compound & space group & case & functional & remark & result \\
\hline
UFe5Si3 & P4/mmm, no. 123 & neutral vacant Fe site (14-fold site), 36 atoms per supercell & DFT-PBEsol & doubtful & density of states within about 0.4 eV of the Fermi level 1.096 states/eV per atom; spin polarisation near the Fermi level -30.62 %; net spin moment of the cell 7.24 μB; largest spin moment on one atom 2.207 μB \\
beta-MoGe2 & I4/mmm, no. 139 & Cd replacing Ge, doped with 25% cadmium & DFT (LDA) & - & density of states within about 0.4 eV of the Fermi level 0.568 states/eV per atom \\